1. CNNb2 (#44), neutral N vacancy, calculated in a cell of 32 atoms: PBE mean outward shift of the defect site's first shell of neighbours 0.043 Å, largest shift of a host atom 0.047 Å